Calculated properties

Task: estimate the HSE06@PBE result for the (11-20) surface of ilmenite NaSbO3 (R-3) (8.0 Å film).
Answer: valence band maximum below the vacuum level 8.2 eV

Q: What does RPBE give for the (001) surface of Co2Cu (C2/m) (11.3 Å film)?
A: The magnetic moment per atom is 1.1 μB per atom.

Q: What does r²SCAN give for a neutral Mo_S center (next to 2 Mo and 1 W) in a sheet of W2MoS6 (27-atom cell)?
A: The net spin magnetisation per cell is 2 Bohr magnetons and the max. atomic spin moment ms is 1.666 Bohr magnetons.

Task: estimate the PBEsol result for a neutral Ta vacancy in AlB2-type TaB2 (P6/mmm) (24-atom cell, B-rich) (remark: doubtful).
Answer: E_f -0.9 eV

Q: What does SCAN give for the ScAlN2(11-20) surface (P-6m2) (7.0 Å film)?
A: The computed Eg is 1.4 eV.

Task: estimate the PBEsol result for a neutral V_In center (8-fold site) in shandite-type Ni3In2S2 (28-atom cell).
Answer: density of states within about 0.4 eV of the Fermi energy 0.484 states/eV per atom

Task: estimate the MACE-MPA-0+D3(BJ) (machine-learned potential) result for ZrV2O6H2 (P-3m1) (remark: doubtful: it relaxed to a cell whose proportions differ from the given one's by over 8%).
Answer: stiffness matrix element C44 9.04 GPa and isotropic Poisson ratio (VRH) 0.323

Q: What does PBE give for Fe5Ni (Cmmm)?
A: The formation enthalpy is 0.0 eV/atom.

Task: estimate the HSE06@PBE result for Ge2Si (C2/m).
Answer: computed direct band gap 1.658 eV

Task: estimate the HSE06 result for the Al2InN3(10-10) surface (P-3m1) (5.2 Å film) (remark: doubtful: the k-points may have missed a band edge, or a crossing of bands).
Answer: computed Eg 0.3 eV

Q: What does r²SCAN give for the (11-20) surface of In2AsSb (P3m1) (9.1 Å film)?
A: The electron affinity is 4.0 eV.

Task: estimate the revTPSS result for the tantala(0 1 0) surface (Pmmn) (19.7 Å film) (remark: doubtful: it includes the strain energy of another functional's geometry).
Answer: specific surface energy 0.7 J/m²